| Formula | Space group | System | Theory | Remark | Result |
|---|---|---|---|---|---|
| monoclinic hafnium oxide | P2_1/c, #14 | Rh on the Hf site, charge +2, spin 3/2, about C1 symmetry, nucleus: Rh with 6 O at 1.85 to 2.13 Å, part of the defect and with the most spin | DFT-HSE06 | a lower, rearranged state exists | Voronoi spin population of the atom 1.141 electrons; l = 0 projected spin population in the atom's PAW sphere 0.003 electrons; p-orbital spin population in the atom's PAW sphere -0.001 electrons; Nd↑ − Nd↓ in the atom's PAW sphere 1.132 electrons; f-projected spin magnetization within the atom's PAW sphere 0.001 electrons |
| amorphous In-Ga-Zn oxide (In:Ga:Zn = 4:1:1) | - | Ga atom (bonded to 4 O; to 5 O without the defect; 2.06 Å from the defect) at an O vacancy (charge +2; the missing O was bonded to 2 In and 1 Ga; nearest metals In at 2.0 Å, Ga at 2.1 Å, In at 2.7 Å, Zn at 3.1 Å and Ga at 3.1 Å) | LAK on r2SCAN geometries | such values missed their lab check; a learned potential made the glass | nuclear quadrupole coupling constant C_Q of ⁷¹Ga 10.0 MHz |
| P on S's site in free-standing monolayer WS2 (2H) under 2% biaxial compression | - | - | r2SCAN+rVV10 | depends on the cell's size; a carrier spreads over the cell; not checked against measurements | formation energy when neutral (from black P and α-S) 2.21 eV |
| SiH2I adsorbed on the CH3-precovered Si-terminated TaSi2(10-12) surface (7.9 CH3/nm²) | - | supercell area of 1.53 nm² | r2SCAN+rVV10//rev-vdW-DF2 | the same calculation in rev-vdW-DF2 missed its lab check on clean surfaces; the surface itself rearranges; the layer rearranges into a higher form than its reference, and a lower one may exist; an adsorbed state may be short-lived; the layer has a lower arrangement that the search missed | formation energy taking SiH4(g), HI(g) and H2(g) as reference states -1.28 eV; E_ads − E_ads(clean surface), positive if weaker 0.59 eV |
| hydrogen-covered In0.5Ga0.5P(001)-(2×2) surface | - | reaction Zn(C2H5)2(g) + H* → ZnC2H5* + C2H6(g) (exchange with a surface group; the molecule's C atom bonds to the surface group's H atom, and the rest of the molecule stays on the surface) at a surface P atom, 1 H/dimer, cell area 1.28 nm² | RPBE//r2SCAN+rVV10 | not checked against measurements; one random arrangement of the alloy | energy of adsorption of the unreacted species (exothermic taken as negative) 0.39 eV; reaction energy from separated reactants to separated products -0.76 eV; energy change on going from infinitely separated reactants to surface-bound products, before any desorb -0.55 eV; E_des of the gas-phase product -0.21 eV |
| reaction AlH(CH3)2* → Al(CH3)2* + H* on Al-terminated θ-CuAl2(001) precovered with 2.2 dmap per nm² | - | 1.83 nm² cell, dmap: 1-dimethylamino-2-propoxide | rev-vdW-DF2 | the surface itself rearranges | TS Al···H distance (bond cleavage) 2.30 Å; imaginary frequency of the transition state (magnitude, rigid slab) 130 cm⁻¹; net atomic Bader charges summed over the adsorbate in the transition state -1.06 e; ZPE(TS) − ZPE(reactant state) -0.08 eV |
| gaseous WF4(NH2) | - | name: amidotetrafluorotungsten | binary-encounter-Bethe (BEB) theory on G0W0 levels//ωB97X-D3(BJ) | not checked against measurements | electron-impact TICS at 70 eV 11.1 Å²; electron-impact TICS at 100 eV 11.7 Å²; electron-impact TICS at 200 eV 10.5 Å²; electron-impact TICS at 500 eV 6.78 Å²; electron-impact TICS at 1000 eV 4.28 Å² |
| gallium zinc oxide (amorphous, 2 Ga per 1 Zn) | - | O atom (of those within 4 Å) whose 1s level changes most at an O vacancy holding one H (charge +1) | LAK on r2SCAN geometries | such values missed their lab check; a learned potential made the glass; some sites include a lasting rearrangement of the glass | mean absolute nuclear quadrupole coupling constant C_Q of oxygen-17 across 25 sites 4.66 MHz; minimum magnitude of the ¹⁷O quadrupolar coupling constant C_Q over 25 sites 2.36 MHz; upper end of the range of ¹⁷O C_Q magnitudes across 25 sites 6.09 MHz; 1σ spread in the magnitude of C_Q(¹⁷O) across 25 sites 1.06 MHz; mean magnitude of the ¹⁷O quadrupolar coupling constant C_Q over the 7 sites coordinated by 2 Ga and 1 Zn 5.05 MHz; mean magnitude of the ¹⁷O quadrupolar coupling constant C_Q over the 3 sites coordinated by 2 Ga and 2 Zn 2.66 MHz |